Simulation summary

amorphous InGaZnO4 of low density (5.53 g/cm³), In atom (bonded to 4 O; to 5 O without the defect; 2.79 Å from the defect) at an O vacancy holding two H (charge 0; as two H on metals; the missing O was bonded to 3 In and 1 Ga; nearest metals Ga at 1.9 Å, In at 2.3 Å, In at 2.4 Å, In at 2.8 Å and In at 3.6 Å)
functional: LAK on r²SCAN geometries
remark: such values missed their lab check, which had only other elements; a learned potential made the glass; includes a lasting rearrangement of the glass
¹¹⁵In C_Q: -215 MHz